Computed values

Q: What does DFT (r2SCAN) give for Lu4Ba3O9 in R3?
A: The magnetization M is 0.0 μ_B/atom.